Computed values

* Cu5InTe [P4/mmm], on the lattice of Ni5InTe: WC DOS near EF (about ±0.2 eV) 0.277 states/eV per atom
* Ir3NiPd2Sc6 [Cmmm]: PET-OMat-S (machine-learned potential) volume per atom 17 Å³ per atom
* ClLi2ORb [P4/mmm]: MACE-MPA-0+D3(BJ) (machine-learned potential) bulk elastic modulus 24 GPa
* Pb2Br2ICl [Pm]: r²SCAN+rVV10 highest zone-center phonon frequency of the computed cell 158.7 cm^-1